First-principles data

TiCoSi in P-62m, point defect Ni_Co, 1 in every 9 substituted by r2SCAN+rVV10 → DOS within ~0.4 eV of E_F 0.624 states/eV per atom
Sc3AuO in I4/mcm, neutral Au vacancy, 30-atom cell by hybrid DFT (HSE06) → DOS within ~0.4 eV of E_F 0.297 states/eV per atom